PBE0 predicts that PdCaF$_4$ (space group I4/mcm, tetragonal) has a ΔH$_f$ of -2.77 eV per atom.
r2SCAN gives AgGe$_2$Si$_{21}$O$_{48}$ (space group P1, triclinic) a ΔH$_f$ of -2.73 eV per atom.
r2SCAN gives FeTlSe$_2$ (space group C2/m, monoclinic) a ΔH$_f$ of -0.49 eV per atom.
r2SCAN+rVV10 gives calcium tellurate (CaTeO$_4$) (space group Pbcn, orthorhombic) a ΔH$_f$ of -2.02 eV per atom.